DFT results

| Formula | Symmetry | Theory | Result | expt. |
|---|---|---|---|---|
| AuSn | Pnma | PBEsol+SOC | total e–ph coupling constant 0.74; share of the total EPC constant due to the three lowest-frequency phonon branches 29 %; critical temperature for superconductivity 2.3 K; T$_{c}$^aniso 2.4 K; superconducting transition temperature from the McMillan formula 2.6 K; Allen–Dynes T$_{c}$ 2.7 K | AuSn (B8_1, P63/mmc): superconducting temperature 1.25 K |
| SrSn | Cmcm | PBEsol+SOC | total e–ph coupling constant 0.26; share of the total EPC constant due to the three lowest-frequency phonon branches 35 %; critical temperature for superconductivity 0.00 K; T$_{c}$^aniso 0.00 K; electronic heat capacity coefficient renormalised by electron-phonon coupling 2.7 mJ/(K² mol of formula units); spin-summed Fermi-level DOS 0.45 per eV per atom | - |
| PtAg$_{3}$ | Pm$\bar{3}$m | r²SCAN | total e–ph coupling constant 0.12; share of the total EPC constant due to the three lowest-frequency phonon branches 34 %; critical temperature for superconductivity 0.00 K; T$_{c}$^aniso 0.00 K; electronic heat capacity coefficient renormalised by electron-phonon coupling 3.4 mJ/(K² mol of formula units); spin-summed Fermi-level DOS 0.32 per eV per atom | - |
| Ti$_{7}$TaN$_{8}$ | Fm$\bar{3}$m | r²SCAN | total e–ph coupling constant 0.94; share of the total EPC constant due to the three lowest-frequency phonon branches 11 %; critical temperature for superconductivity 17 K; T$_{c}$^aniso 17 K; superconducting transition temperature from the McMillan formula 18 K; Allen–Dynes T$_{c}$ 18 K | - |